Formula, Symmetry, Theory, Result
Ba2ErO6Pu, #12, r²SCAN, hole effective mass at 19 degrees from the crystallographic c direction 5.3 m_e; hole effective mass mh* at 19° from the (100) normal 8.9 m_e; hole effective mass along the b axis 16 m_e
Au2Y3Zn3, #63, r²SCAN, mean Bader charge on yttrium atoms 1.67 e; mean Bader charge on gold atoms -1.62 e; mean Bader charge on zinc atoms -0.59 e